Simulation summary

[r2SCAN meta-GGA] NdMg2P2 (space group P-3m1): mean atomic volume = 22 Å3/atom
[r2SCAN meta-GGA] monoclinic Sr₁₁P₆O₂ (111) (space group C2, No. 5) (remark: may be polar): surface energy γ = 0.7 J/m2
[HSE06+D3] Li5SbTe (space group P4/mmm): calculated bandgap = 1.3 eV
[r2SCAN meta-GGA] triclinic Ag₁₅HgCd₈Ge₇BSe₃₂ (001) (space group P1, No. 1) (remark: may be polar): surface energy γ = 0.3 J/m2
[r2SCAN+rVV10] monoclinic Cs₂Sn₂S₃ (space group C2/c, No. 15): crystallographic density D_x = 3.83 g/cm^3, cohesive energy (E_coh) = 3.48 eV/atom
[r2SCAN meta-GGA] orthorhombic MnFe₂B₃ (space group Cmcm, No. 63): mean atomic volume = 8 Å3/atom
[r2SCAN meta-GGA] monoclinic Ti₃TaSi₄ (001) (space group Pm, No. 6): surface energy γ = 1.9 J/m2
[r2SCAN+rVV10] rhombohedral ThCo (space group R3̄m, No. 166): crystallographic density D_x = 10.75 g/cm^3, formation energy with respect to competing phases = 164 meV/atom, cohesive energy (E_coh) = 5.67 eV/atom, N(E_F) = 0.63 per eV per atom
[HSE06 with spin-orbit coupling] cubic ordered CdTe₀.₂₅Se₀.₇₅ (space group P4̄3m, No. 215): difference between the direct and fundamental band gaps (HSE06+SOC) = 0.00 eV, E_g(HSE06) − E_g(HSE06+SOC) = 0.19 eV
[r2SCAN meta-GGA] trigonal Ir₂CuB₂ (space group P3̄m1, No. 164), slab: large (remark: −0.45 eV on another face): *H₂O adsorption energy ΔE from r2SCAN = -1.04 eV
[DFT (PBEsol)] orthorhombic Ca₂Pd₂Sb (space group Immm, No. 71): modulus of rigidity = 32 GPa, Young's modulus = 83 GPa
[r2SCAN meta-GGA] orthorhombic Ta₃Ru₁₂Ga₁₀Ge (space group Cmmm, No. 65): heat of formation = -0.5 eV/atom
[r2SCAN+rVV10] trigonal LiPb₄GdTh₆Cl₃₆ (space group P3, No. 143): bulk modulus = 20 GPa
[r2SCAN meta-GGA] hexagonal Ti₃Mo₂SiC₄ (101̄1) (space group P6₃/mmc, No. 194): surface energy γ = 2.3 J/m2
[r2SCAN meta-GGA] Pd5B2 (space group C2/c), (110) surface: vacuum work function = 4.6 eV
[HSE06 hybrid DFT] rhombohedral Rb₃ScTeO₆ (space group R3̄c, No. 167): calculated lowest direct bandgap = 4.32 eV
[r2SCAN meta-GGA] monoclinic WMo₂GaSi₅ (space group C2, No. 5): mean atomic volume = 14 Å3/atom
[r2SCAN meta-GGA] orthorhombic Ti₂TaRe₅N₁₂ (space group Amm2, No. 38), rich: N: E_surf for the lowest-energy termination of the most easily formed face in the N-rich limit = 1.65 J/m2
[the study of a defect (r2SCAN, against HSE06's band edges, with one trapped carrier's self-interaction removed)] NaZn2AlO4 (space group Pmn21), Li on Zn's site: dopant E_form (mid-gap Fermi level) = 0.72 eV
[r2SCAN meta-GGA] rhombohedral Sc₄SeS₂ (space group R3̄m, No. 166): crystallographic density D_x = 3.87 g/cm^3, formation energy with respect to competing phases = 33 meV/atom, cohesive energy (E_coh) = 5.23 eV/atom, N(E_F) = 0.46 per eV per atom
[r2SCAN meta-GGA] trigonal CaIr₂O₆ (space group P3̄1m, No. 162) (remark: the magnetic order is undecided): largest atomic magnetic moment = 0.73 μB, magnetization = 0.00 T
[r2SCAN meta-GGA] orthorhombic Zr₂Ti₁₉Al₃₉ (space group Pmm2, No. 25): crystallographic density D_x = 3.72 g/cm^3, formation energy with respect to competing phases = 14 meV/atom, cohesive energy (E_coh) = 4.48 eV/atom, N(E_F) = 0.38 per eV per atom
[r2SCAN meta-GGA] tetragonal Ti₁₁Mo₅N₁₅ (space group I4mm, No. 107): heat of formation = -1.5 eV/atom
[r2SCAN meta-GGA] hexagonal Sc₆AgPb (space group P6̄m2, No. 187): mean atomic volume = 23 Å3/atom
[r2SCAN meta-GGA] orthorhombic ordered InTa₀.₅Nb₀.₅O₃ (space group Imm2, No. 44): net magnetic moment μ = 0.0 μB per atom
[r2SCAN+rVV10] rhombohedral Nb₃WC₄ (space group R3̄m, No. 166): net magnetic moment μ = 0.0 μB per atom
[r2SCAN meta-GGA] tetragonal Sr₂Al₇Ge (001) (space group P4/mmm, No. 123): surface energy γ = 0.5 J/m2
[HSEsol] tetragonal PbCu₁₆Be₇Ge₈Te₃₂ (space group P4̄, No. 81): crystallographic density D_x = 5.99 g/cm^3, formation energy with respect to competing phases = 27 meV/atom
[r2SCAN+rVV10] Nb7S12F (space group R3), (0001) surface: surface energy γ = 0.4 J/m2
[r2SCAN meta-GGA] rhombohedral Ba₂PbTiO₆ (space group R3̄m, No. 166): crystallographic density D_x = 7.34 g/cm^3, formation energy with respect to competing phases = 20 meV/atom, cohesive energy (E_coh) = 5.50 eV/atom
[HSEsol] monoclinic NaMgZnBeScSe₅ (space group Pm, No. 6): mean atomic volume = 21 Å3/atom
[r2SCAN meta-GGA] orthorhombic HfNiB (space group Pnma, No. 62): crystallographic density D_x = 11.57 g/cm^3, formation energy with respect to competing phases = 151 meV/atom, cohesive energy (E_coh) = 6.37 eV/atom, N(E_F) = 0.82 per eV per atom